Formula	System	Functional	Remark	Result
fragmentation of surface-bound SiH$_3$N(CH$_3$)$_2$ into surface-bound N(CH$_3$)$_2$ and SiH$_3$ on NiSi(111) with Ni/Si termination and a pre-existing Si adlayer of 2.6 atoms nm⁻²	A = 1.16 nm²	harmonic transition-state theory on rev-vdW-DF2	this method missed its lab check on clean surfaces' barriers; may be too fast, as any rise to the separated fragments isn't counted	log10 of the forward rate constant in s⁻¹ (200 °C) 8.9; log10 of the forward rate constant in s⁻¹ (300 °C) 9.5; log10 of the forward rate constant in s⁻¹ (400 °C) 10.0; log10 of the reaction probability per collision from the gas (300 °C) -1.2
CH$_2$CH* + O* -> C$_2$H$_2$* + OH* on Ru (0001)	-	harmonic transition-state theory on RPBE//rev-vdW-DF2	-	log10 of the forward rate constant in s⁻¹ (200 °C, per site at unit coverages) -0.5; log10 of the forward rate constant in s⁻¹ (300 °C, per site at unit coverages) 1.9; log10 of the forward rate constant in s⁻¹ (400 °C, per site at unit coverages) 3.5; log10 of the backward rate constant in s⁻¹ (300 °C, per site at unit coverages) 3.3
the reaction SiH4* → SiH3* + H* on Ir(111) precovered with 7.8 Si per nm²	1.03 nm² cell	harmonic transition-state theory on RPBE//rev-vdW-DF2	the reactant is unbound in this method, so this means little	log10 of the forward rate constant in s⁻¹ (200 °C) 8.1; log10 of the forward rate constant in s⁻¹ (300 °C) 8.7; log10 of the forward rate constant in s⁻¹ (400 °C) 9.1
reaction Cu(iPr-amd)* → Cu(CH3CH(CH2)NC(CH3)NCH(CH3)CH3)* + H* on Al-terminated θ-CuAl2(001) precovered with 15.9 Al per nm²	1.83 nm² cell, iPr-amd: N,N'-diisopropylacetamidinate	harmonic transition-state theory on RPBE//rev-vdW-DF2	may be too fast, as any rise to the separated fragments isn't counted	log10 of the forward rate constant in s⁻¹ (200 °C) -7.9; log10 of the forward rate constant in s⁻¹ (300 °C) -4.3; log10 of the forward rate constant in s⁻¹ (400 °C) -1.8; log10 of the reaction probability per collision from the gas (300 °C) 0.0
surface reaction *HF → *F + *H on the Mo(110) surface already carrying 7.1 fluorine atoms per nm²	A = 1.12 nm²	harmonic transition-state theory on optB88-vdW//rev-vdW-DF2	the same calculation in rev-vdW-DF2 missed its lab check on clean surfaces' barriers; the layer rearranges into a higher form than its reference, and a lower one may exist; an adsorbed state may be short-lived	log10 of the forward rate constant in s⁻¹ (200 °C) 8.9; log10 of the forward rate constant in s⁻¹ (300 °C) 9.7; log10 of the forward rate constant in s⁻¹ (400 °C) 10.3
elementary step SiBrI$_3$* + * → SiI$_3$* + Br* on C54-TiSi$_2$(111) with Si termination	-	harmonic transition-state theory on r2SCAN+rVV10//rev-vdW-DF2	the same calculation in rev-vdW-DF2 missed its lab check on barriers; only an estimate, as no saddle converged	log10 of the forward rate constant in s⁻¹ (200 °C) 9.5; log10 of the forward rate constant in s⁻¹ (300 °C) 10.1; log10 of the forward rate constant in s⁻¹ (400 °C) 10.4; log10 of the backward rate constant in s⁻¹ (300 °C, per site at unit coverages) 0.4; log10 of the reaction probability per collision from the gas (300 °C) -1.7
the reaction SiCl4* → SiCl3* + Cl* on Mo/Si-terminated tetragonal MoSi2(110)	-	harmonic transition-state theory on r2SCAN+rVV10//rev-vdW-DF2	the same calculation in rev-vdW-DF2 missed its lab check on barriers; the barrier may be too low, as DFT didn't follow the whole path	log10 of the forward rate constant in s⁻¹ (200 °C) 9.8; log10 of the forward rate constant in s⁻¹ (300 °C) 10.3; log10 of the forward rate constant in s⁻¹ (400 °C) 10.6; log10 of the backward rate constant in s⁻¹ (300 °C, per site at unit coverages) 5.9; log10 of the reaction probability per collision from the gas (300 °C) 0.0
elementary step SiOCH$_3$* → CH$_3$O* + Si* on the Si-terminated (10-12) surface of NbSi$_2$	-	harmonic transition-state theory on rev-vdW-DF2	this method missed its lab check on barriers	log10 of the forward rate constant in s⁻¹ (200 °C) 2.5; log10 of the forward rate constant in s⁻¹ (300 °C) 4.1; log10 of the forward rate constant in s⁻¹ (400 °C) 5.2; log10 of the backward rate constant in s⁻¹ (300 °C, per site at unit coverages) 4.1
CH$_3$CH(a) → CH$_3$(a) + CH(a), Al$_3$Sc(111), Al/Sc termination	-	harmonic transition-state theory on optB88-vdW//rev-vdW-DF2	the same calculation in rev-vdW-DF2 missed its lab check on barriers	log10 of the forward rate constant in s⁻¹ (200 °C) -3.6; log10 of the forward rate constant in s⁻¹ (300 °C) -0.4; log10 of the forward rate constant in s⁻¹ (400 °C) 1.8; log10 of the backward rate constant in s⁻¹ (300 °C, per site at unit coverages) 2.3
elementary step CH$_4$* + * → CH$_3$* + H* on Ni(111)	-	harmonic transition-state theory on rev-vdW-DF2	this method missed its lab check on barriers	log10 of the forward rate constant in s⁻¹ (200 °C) 4.1; log10 of the forward rate constant in s⁻¹ (300 °C) 5.3; log10 of the forward rate constant in s⁻¹ (400 °C) 6.1; log10 of the backward rate constant in s⁻¹ (300 °C, per site at unit coverages) 6.1; log10 of the reaction probability per collision from the gas (300 °C) -6.3
surface reaction between Al(CH$_3$)$_3$F* and RhF$_5$* giving Al(CH$_3$)$_2$F* and Rh(CH$_3$)F$_5$* on rhodium (111)	-	harmonic transition-state theory on RPBE//rev-vdW-DF2	a bond is so stretched that an adsorbate may be little more than its pieces; a pose with a barely broken bond is lower; only an estimate, as no saddle converged; further bonds break past the saddle	log10 of the forward rate constant in s⁻¹ (200 °C, per site at unit coverages) -0.9; log10 of the forward rate constant in s⁻¹ (300 °C, per site at unit coverages) 1.4; log10 of the forward rate constant in s⁻¹ (400 °C, per site at unit coverages) 3.0
elementary step CHCHC(CHC)CHCH* + * → CHCHC(CHC)CHC* + H* on Co(0001)	-	harmonic transition-state theory on optB88-vdW//rev-vdW-DF2	the same calculation in rev-vdW-DF2 missed its lab check on barriers	log10 of the forward rate constant in s⁻¹ (200 °C) 8.7; log10 of the forward rate constant in s⁻¹ (300 °C) 9.5; log10 of the forward rate constant in s⁻¹ (400 °C) 10.1; log10 of the backward rate constant in s⁻¹ (300 °C, per site at unit coverages) 8.9
decomposition of chemisorbed or physisorbed NiI$_2$ to surface-bound NiI and I on Al/Ni-terminated NiAl(110)	-	harmonic transition-state theory on RPBE//rev-vdW-DF2	-	log10 of the forward rate constant in s⁻¹ (200 °C) 7.6; log10 of the forward rate constant in s⁻¹ (300 °C) 8.5; log10 of the forward rate constant in s⁻¹ (400 °C) 9.1; log10 of the backward rate constant in s⁻¹ (300 °C, per site at unit coverages) 10.7
dissociation of adsorbed MoO(OH)Br$_2$ into adsorbed MoO$_2$Br$_2$ and H on Mo/N-terminated β-Mo$_2$N(001)	-	harmonic transition-state theory on r2SCAN+rVV10//rev-vdW-DF2	the same calculation in rev-vdW-DF2 missed its lab check on barriers	log10 of the forward rate constant in s⁻¹ (200 °C) 4.0; log10 of the forward rate constant in s⁻¹ (300 °C) 5.5; log10 of the forward rate constant in s⁻¹ (400 °C) 6.6; log10 of the backward rate constant in s⁻¹ (300 °C, per site at unit coverages) -2.6
AlF$_2$* → AlF* + F* on the Al-terminated Al$_3$Ta(110) surface	-	harmonic transition-state theory on optB88-vdW//rev-vdW-DF2	the same calculation in rev-vdW-DF2 missed its lab check on barriers	log10 of the forward rate constant in s⁻¹ (200 °C) 6.1; log10 of the forward rate constant in s⁻¹ (300 °C) 7.3; log10 of the forward rate constant in s⁻¹ (400 °C) 8.2; log10 of the backward rate constant in s⁻¹ (300 °C, per site at unit coverages) 12.8
decomposition of chemisorbed or physisorbed Al(CH$_3$)$_2$Cl$_2$ to surface-bound Al(CH$_3$)$_2$Cl and Cl on Al/Ir-terminated IrAl(110)	-	harmonic transition-state theory on r2SCAN+rVV10//rev-vdW-DF2	the same calculation in rev-vdW-DF2 missed its lab check on barriers	log10 of the forward rate constant in s⁻¹ (200 °C) 10.0; log10 of the forward rate constant in s⁻¹ (300 °C) 10.5; log10 of the forward rate constant in s⁻¹ (400 °C) 10.8; log10 of the backward rate constant in s⁻¹ (300 °C, per site at unit coverages) 5.1
reaction Ti(N(CH3)2)3(Cp)* → Ti(cyclo[CCHCHCHCH])(N(CH3)2)3* + H* on N/Ti-terminated TiN(100)	-	harmonic transition-state theory on RPBE//rev-vdW-DF2	the reactant is unbound in this method, so this means little	log10 of the forward rate constant in s⁻¹ (200 °C) -8.8; log10 of the forward rate constant in s⁻¹ (300 °C) -5.4; log10 of the forward rate constant in s⁻¹ (400 °C) -2.9